DFT results

a mean-field microkinetic model on rev-vdW-DF2 (worse than guessing on published processes) predicts that thermal ALD of NiAl on Al/Ni-terminated NiAl(110) from Ni(EtCp)2, then Al(N(CH3)2)3, then H2 (doses: 10 Pa for 2 s then 100 Pa for 10 s then 100 Pa for 10 s, with 5 s purges) (remark: this model missed its lab check; growth from the precursor alone may be false; the model has no sink for the precursor's carbon, so any that stays limits growth; no growth of NiAl, with solid AlN favoured; that may be false, as this functional puts deposition too far uphill; not yet steady) has a net Al growth per cycle (100 °C) of 0.0072 atoms/nm² and a net Ni growth per cycle (100 °C) of 0.00 atoms/nm².
a mean-field microkinetic model on r2SCAN+rVV10//rev-vdW-DF2 (worse than guessing on published processes) gives thermal ALD of Al3Ti on Al-terminated Al3Ti(110) from TiF4, then Al(CH3)2Cl, then H2 (doses: 10 Pa for 2 s then 100 Pa for 10 s then 100 Pa for 10 s, with 5 s purges) (remark: this model missed its lab check; saturation is unsure, as dense layers rebuild the surface; the cycles deposit an excess of the co-reactant's metal, off the film's composition, with solid C favoured; the amount may depend on the film's assumed reach; the co-reactant alone keeps depositing its own metal; the outcome rests on a by-product's vapour pressure, which is very unsure) a net Al growth per cycle (400 °C) of 440 atoms/nm² and a net Ti growth per cycle (400 °C) of 3.6 atoms/nm².
a mean-field microkinetic model on RPBE//rev-vdW-DF2 (worse than guessing on published processes) predicts that CoAl thermal ALD with alternating CoH(PF3)4 and Al(C2H5)3 pulses, CoH(PF3)4 first, on CoAl(110) with mixed Al–Co termination (doses: 10 Pa for 2 s then 100 Pa for 10 s, with 5 s purges) (remark: this model missed its lab check; growth from the precursor alone may be false; no growth of CoAl, with solid C favoured; that may be false, as this functional puts deposition too far uphill; not yet steady) has a net Al growth per cycle (300 °C) of 0.090 atoms/nm² and a net Co growth per cycle (300 °C) of 0.00 atoms/nm².
a mean-field microkinetic model on rev-vdW-DF2 (worse than guessing on published processes) gives thermal ALD of Al3Sc on Al/Sc-terminated Al3Sc(111) from Sc(acac)3, then AlCl3, then H2 (doses: 10 Pa for 2 s then 100 Pa for 10 s then 100 Pa for 10 s, with 5 s purges, acac: acetylacetonate) (remark: this model missed its lab check; the model has no sink for the precursor's carbon, so any that stays limits growth; saturation is unsure, as dense layers rebuild the surface; etching, with solid C favoured; that may be false, as this functional puts deposition too far uphill; the outcome rests on a by-product's vapour pressure, which is very unsure) a net Al growth per cycle (300 °C) of -4.2 atoms/nm² and a net Sc growth per cycle (300 °C) of -1.4 atoms/nm².
a mean-field microkinetic model on rev-vdW-DF2 (worse than guessing on published processes) predicts that thermal ALD of RhAl on Al/Rh-terminated RhAl(110) from Rh(acac)(CO)2, then Al(CH3)3, then H2 (doses: 10 Pa for 2 s then 100 Pa for 10 s then 100 Pa for 10 s, with 5 s purges, acac: acetylacetonate) (remark: this model missed its lab check; the model has no sink for the precursor's carbon, so any that stays limits growth; saturation is unsure, as dense layers rebuild the surface; self-limited growth, off the film's composition, with solid Al2O3 favoured; the cycles swing, perhaps falsely, and their mean is taken) has a net Al growth per cycle (200 °C) of 0.17 atoms/nm² and a net Rh growth per cycle (200 °C) of 3.0 atoms/nm².
a mean-field microkinetic model on r2SCAN+rVV10//rev-vdW-DF2 (worse than guessing on published processes) predicts that thermal ALD of Al3Ta on Al-terminated Al3Ta(110) from TaCp(CO)4, then Al(CH3)3, then H2 (doses: 10 Pa for 2 s then 100 Pa for 10 s then 100 Pa for 10 s, with 5 s purges) (remark: this model missed its lab check; the model has no sink for the precursor's carbon, so any that stays limits growth; no growth of Al3Ta, with solid C favoured; that may be false, as this functional puts deposition too far uphill; the co-reactant alone keeps depositing its own metal; not yet steady) has a net Al growth per cycle (300 °C) of 0.75 atoms/nm² and a net Ta growth per cycle (300 °C) of 0.00 atoms/nm².
a mean-field microkinetic model on r2SCAN+rVV10//rev-vdW-DF2 (worse than guessing on published processes) gives thermal ALD of CuAl2 on Al-terminated θ-CuAl2(001) from [CuCl]3, then Al(CH3CH(CH2)CH3)3 (doses: 10 Pa for 2 s then 100 Pa for 10 s, with 5 s purges) (remark: this model missed its lab check; growth from the precursor alone may be false; saturation is unsure, as dense layers rebuild the surface; unlimited, CVD-like growth from an endless supply of gas, off the film's composition, with solid C favoured; the amount may depend on the film's assumed reach; the co-reactant alone keeps depositing its own metal) a net Al growth per cycle (300 °C) of 870000 atoms/nm², a net Cu growth per cycle (300 °C) of 70 atoms/nm², a net Al growth per cycle (400 °C) of 6.6e+06 atoms/nm² and a net Cu growth per cycle (400 °C) of 71 atoms/nm².
a mean-field microkinetic model on optB88-vdW//rev-vdW-DF2 (worse than guessing on published processes) predicts that thermal ALD of IrAl on Al/Ir-terminated IrAl(110) from Ir(Me-amd)(CO)2, then Al(CH3)2Cl, then H2 (doses: 10 Pa for 2 s then 100 Pa for 10 s then 100 Pa for 10 s, with 5 s purges, Me-amd: N,N'-dimethylacetamidinate) (remark: this model missed its lab check; growth from the precursor alone may be false; the precursor already loosens a ligand as it lands; the model has no sink for the precursor's carbon, so any that stays limits growth; self-limited growth, off the film's composition, with solid Al2O3 favoured; not yet steady) has a net Al growth per cycle (100 °C) of 0.00 atoms/nm² and a net Ir growth per cycle (100 °C) of 0.20 atoms/nm².
a mean-field microkinetic model on r2SCAN+rVV10//rev-vdW-DF2 (worse than guessing on published processes) gives thermal ALD of RuAl on Al-terminated RuAl(100) using RuH2(PF3)4 and then AlH(CH3)2 (doses: 10 Pa for 2 s then 100 Pa for 10 s, with 5 s purges) (remark: this model missed its lab check; growth from the precursor alone may be false; the cycles deposit an excess of the co-reactant's metal, with solid AlP favoured; the co-reactant alone keeps depositing its own metal; the precursor alone deposits more if its residues can form a compound) a net Al growth per cycle (400 °C) of 140 atoms/nm² and a net Ru growth per cycle (400 °C) of 0.027 atoms/nm².
a mean-field microkinetic model on r2SCAN+rVV10//rev-vdW-DF2 (worse than guessing on published processes) gives thermal ALD of TiAl on Al-terminated γ-TiAl(110) using sequential pulses of TiBr4, Al(CH3)2Cl and H2 (doses: 10 Pa for 2 s then 100 Pa for 10 s then 100 Pa for 10 s, with 5 s purges) (remark: this model missed its lab check; saturation is unsure, as dense layers rebuild the surface; the slab's lower magnetic state isn't used; the cycles deposit an excess of the co-reactant's metal, with solid C favoured; the co-reactant alone keeps depositing its own metal) a net Al growth per cycle (300 °C) of 2.3 atoms/nm², a net Ti growth per cycle (300 °C) of 0.00 atoms/nm², a net Al growth per cycle (400 °C) of 51 atoms/nm² and a net Ti growth per cycle (400 °C) of 0.00 atoms/nm².